Simulation summary

r2SCAN+rVV10 predicts that aniline adsorbed on amorphous SiO2 with 4.1 F per nm² (adsorbed as the whole molecule, 0.69 per square nanometre) (remark: not checked against measurements; one small patch, and a learned potential made the glass; the surface is metastable, as it has a lower form) has a binding energy to the surface (negative if bound) of -0.70 eV.
a collision-limit estimate on ωB97M(2)//PBE0-D3(BJ) gives the gas-phase reaction TaCl4(OtBu) → TaCl4 + OtBu (remark: not checked against measurements) an upper bound on log10(k∞/s⁻¹) at 200 °C of -26.5, an upper bound on log10(k∞/s⁻¹) at 300 °C of -18.5 and an upper bound on log10(k∞/s⁻¹) at 400 °C of -12.8.
optB88-vdW//rev-vdW-DF2 predicts that dissociation of adsorbed CH3NH2 into adsorbed CH3NH and an adsorbed H atom on Si-terminated IrSi(011) (axes b < a < c) (remark: the same calculation in rev-vdW-DF2 missed its lab check) has an activation energy (Ea) relative to the adsorbed reactant state of 0.78 eV and an ETS − E(gas-phase reactant) of -0.75 eV.
r²SCAN gives an In atom (bonded to 5 O; 3.51 Å from the defect) at an O vacancy holding one H (charge +1; as H on metal; the missing O was bonded to 3 In and 1 Zn; nearest metals In at 1.9 Å, In at 2.5 Å, In at 2.5 Å, Zn at 2.6 Å and In at 3.3 Å) in amorphous indium gallium zinc oxide with an atomic ratio of In:Ga:Zn = 5:1:3 (remark: such values missed their lab check, which had only other elements; a learned potential made the glass; includes a lasting rearrangement of the glass) a C_Q(¹¹⁵In) of -193 MHz and an asymmetry parameter of the nuclear quadrupole interaction of 0.17.
ωB97M-V//ωB97X-D3(BJ) predicts that the gas-phase dissociation WO2(OMe)⁺ → WO(OMe) + O⁺ (remark: not checked against measurements) has a dissociation energy D_0 of 12.08 eV.
harmonic transition-state theory on rev-vdW-DF2 gives iodine transfer from adsorbed SiI2CH3 to the Si-terminated TiSi(210) surface (b < c < a setting) to form adsorbed SiICH3 (remark: this method missed its lab check on barriers) a log10 of the forward rate constant in s⁻¹ at 200 °C of 12.3, a log10 of the forward rate constant in s⁻¹ at 300 °C of 12.4, a log10 of the forward rate constant in s⁻¹ at 400 °C of 12.4 and a log10 kb (s⁻¹ per site, unit coverages) at 300 °C of 12.5.
a collision-limit estimate on ωB97M-V//PBE0-D3(BJ) predicts that the gas-phase reaction GeMe3(OEt) → GeMe2(OEt) + Me (remark: not checked against measurements) has an upper bound on log10(k∞/s⁻¹) at 200 °C of -18.1, an upper bound on log10(k∞/s⁻¹) at 300 °C of -11.6 and an upper bound on log10(k∞/s⁻¹) at 400 °C of -7.1.
LAK on r2SCAN geometries gives an O atom (neighbours Ga at 1.82 Å (which has 3 O), Zn at 1.88 Å (3 O), Zn at 1.90 Å (4 O); 2.79 Å from the defect) at an O vacancy (charge +1; the missing O was bonded to 2 Ga and 1 Zn; nearest metals Ga at 1.7 Å, Ga at 1.7 Å, Zn at 2.0 Å, Zn at 3.1 Å and Zn at 3.5 Å) in amorphous indium gallium zinc oxide with an atomic ratio of In:Ga:Zn = 1:3:6 (remark: not checked against measurements; a learned potential made the glass; this form is never the stable one in HSE06) a one-third of the trace of the ¹⁷O hyperfine tensor of -68.5 MHz, a ¹⁷O hyperfine coupling Axx (smallest-magnitude principal value) of -58.2 MHz, an intermediate-magnitude ¹⁷O A-tensor principal component of -58.5 MHz and an oxygen-17 principal hyperfine parameter A of largest magnitude of -88.7 MHz.
GGA-PBEsol predicts that the ferroelectric orthorhombic phase of ZrO2 with 12.5% Ce on cation sites, the dopants filling neighbouring cation layers perpendicular to [100] one after another (stress-free Zr28Ce4O64 supercell, uniform polarization switching with interchange of the polar and nonpolar layers) (remark: not checked against measurements) has a ferroelectric switching barrier of 22.7 meV per formula unit, a total energy change on polarization reversal with the dopant configuration frozen of -0.2 meV per formula unit and a spontaneous polarization Ps (half the switched charge along c) of 50.0 μC/cm2.
PBEsol on HSE06 geometries predicts that the (B_Si + V_Si) complex in Si (charge -1, spin 1, about C3v symmetry, nucleus: B with 3 Si at 2.04 Å, part of the defect, 4.16 Å from the atom with the most spin) has an isotropic ¹¹B hyperfine coupling constant of -0.27 MHz, a ¹¹B anisotropic hyperfine constant b (A∥ = a + 2b) of -0.27 MHz, a ¹¹B quadrupolar coupling constant CQ of 3.57 MHz and a N↑ − N↓ in the atom's Voronoi cell of 0.006 electrons.
HSE predicts that H_i in GaAs has a closest hydrogen–arsenic distance, charge state +1 of 1.51 Å.
rev-vdW-DF2//r2SCAN+rVV10 gives the reaction Ti(CF3COO)2* + CF3COOH(g) → Ti(CF3COO)3* + H* (on O) at a top Ti atom (originally bonded to 5 O) on adsorbate-free rutile-type TiO2(110) (lateral cell area of 1.15 nm²) (remark: not checked against measurements; a state may be metastable; sensitive to the slab's thickness) an energy change on ligand uptake of -0.62 eV.
r2SCAN + defect scattering theory predicts that P_i in orthorhombic NiSi (Pnma) (remark: not checked against measurements; a host atom left its site as it relaxed) has a direction-averaged residual resistivity per atomic percent in the dilute limit of 31.0 μΩ cm per at.%, a Δρ0,a/c in the dilute limit of 29.1 μΩ cm per at.%, a Δρ0,b/c in the dilute limit of 32.2 μΩ cm per at.% and a dilute-limit defect resistivity per at.% for current along c of 31.8 μΩ cm per at.%.
r2SCAN + Boltzmann transport with a constant relaxation time predicts that orthorhombic SrAu2 (Imma) (r2SCAN-relaxed structure, a < b < c) (remark: this method missed its lab check on Hall coefficients for a constant mean free path) has an ordinary Hall effect (OHE) coefficient in a weak a-axis magnetic field at 295 K (negative for electrons) of -3.45 ×10⁻¹⁰ m³/C, an ordinary RH (B ∥ b, B → 0, 295 K) of -0.326 ×10⁻¹⁰ m³/C, a low-field ordinary RH (295 K, H ∥ c) of -2.67 ×10⁻¹⁰ m³/C and an orientation-averaged normal Hall coefficient at 295 K (low field, negative for n-type conduction) of -2.15 ×10⁻¹⁰ m³/C.
ωB97M-V without VV10//ωB97X-D3(BJ) predicts that gaseous Co(MeCp) (name: (methylcyclopentadienyl)cobalt) has a μ of 2.68 D.
r2SCAN-D4//PBE0-D3(BJ) gives the gas-phase reaction TeMe(OSiMe3) → TeMe + OSiMe3 (remark: not checked against measurements; spin-orbit coupling is treated only roughly) a BDE_298 of 252.5 kJ/mol.
ωB97M-V without VV10//ωB97X-D3(BJ) predicts that gaseous TaClBr (name: bromochlorotantalum) (remark: not checked against measurements; a ground state's spin is unsure) has an isotropic static electronic polarizability of 12.2 Å^3.
HSE06 on r2SCAN geometries gives an In atom (bonded to 4 O; 3.58 Å from the defect) at interstitial H (charge -1; as H on metal; nearest metals Zn at 1.7 Å, In at 1.9 Å, In at 3.4 Å, Zn at 3.5 Å and Ga at 3.5 Å) in reduced-density amorphous InGaZnO4 (ρ = 4.75 g cm⁻³) (remark: such values missed their lab check, which had only other elements; a learned potential made the glass; usually not the lowest form at this charge; includes a lasting rearrangement of the glass) a C_Q(¹¹⁵In) of -322 MHz.
harmonic transition-state theory on rev-vdW-DF2 predicts that P2(a) → 2 P(a) over Mo(110) (remark: this method missed its lab check on barriers; no saddle was found on the path) has a log10 kb (s⁻¹ per site, unit coverages) at 300 °C of 1.0.
GGA-PBEsol predicts that a two-dimensional GeS monolayer with the SnS-type lattice (-2% in-plane biaxial strain, coherent polarization reversal, lattice parameters held fixed) (remark: not checked against measurements) has an energy barrier ΔE for ferroelectric switching of 60.68 meV per 4-atom cell.
HSE gives an O vacancy with added 2 F near the interface of amorphous Al2O3 on amorphous In3GaZn2O8 (0.4 Å into the amorphous Al2O3 from interface 2) (remark: one site in one model; a nearby site is lower; a lower state of another sort isn't counted; includes a wider rearrangement of the stack; a lower structure may be missing; not checked against measurements) an energy gained by binding 2 separate interstitial F atoms from 4.8 Å into a-Al2O3 (positive if bound), EF at the top of the a-In3GaZn2O8 valence band of 2.56 eV, a binding energy (positive if bound) relative to 2 separate atoms of interstitial F 4.8 Å into the amorphous Al2O3, Fermi level at mid-gap of amorphous In3GaZn2O8 of 2.56 eV and a binding energy relative to 2 separated F interstitials 4.8 Å deep in amorphous Al2O3 (positive for binding), with the Fermi level at the a-In3GaZn2O8 CBM of 2.56 eV.
ωB97M-V//ωB97X-D3(BJ) predicts that gaseous Ru(EtCp)2 (name: bis(ethylcyclopentadienyl)ruthenium) has an ionisation energy (vertical) of 7.05 eV.
r2SCAN with HSE06 band edges + a polaron self-interaction correction predicts that Gd_Al in monoclinic ordered In0.125Al0.875N (Cm) (ordered alloy, 2a site coordinated by 4 N at an average distance of 1.91 Å, Δμ_Gd = -3.45 eV and Δμ_Al = -3.06 eV relative to the elemental phases) (remark: not converged with the cell's size; the guest's 4f shell is frozen; not checked against measurements) has an energy of formation for net charge +1 with the electron chemical potential at the VBM of 1.35 eV.
rev-vdW-DF2 predicts that W(CH3)3 adsorbed on W(110) has a Bader charge on the adsorbate (net) of -0.49 e, a change in work function due to adsorption of one adsorbate per 1.14 nm² of -0.28 eV and a largest harmonic frequency of the adsorbed species of 3023 cm^-1.